Crystal  Symmetry  Case  Functional  Result
Ce1 Ru1 Si3  #107  (100)-oriented surface, 6.2 Å thick film  PET-OMat-S (machine-learned potential)  surface energy σ 1.33 J m⁻²
Br6 Cd1 Cs1 Sc1  #149  (112̄0)-oriented surface, 7.0 Å thick film  PBEsol  EA 3.85 eV
Ag2 Co2 Ni1 Rh1  #1  -  PBEsol  density 10.41 g/cm³; average nearest-neighbour interatomic distance 2.480 Å; lattice constant a 5.104 Å; unit-cell parameter b 5.339 Å; unit cell dimension c 6.779 Å; mean bond length at the Co site for 12-fold coordination 2.615 Å
Al2 Co3 Ti5  #123  (110)-oriented surface, 4.0 Å thick film  PBEsol+DMFT  computed bandgap energy 0.00 eV